Within harmonic transition-state theory on optB88-vdW//rev-vdW-DF2, the reaction Al(CH3)Br2* → AlBr2* + CH3* on Mo(110) (remark: the same calculation in rev-vdW-DF2 missed its lab check on barriers; a lower path, on which other bonds change too, may exist; only an estimate, as no saddle converged; a reactant or product has no intact minimum) is found to have a log₁₀(k_−1/s⁻¹), reverse step, per site with θ = 1 for each reacting adsorbate, T = 300 °C of -9.1.